Simulation summary

r²SCAN+D3(BJ) run on PtS2Se2Ti (P-3m1) finished: lowest optical phonon at the zone centre (negative if imaginary) = 31.88 cm⁻¹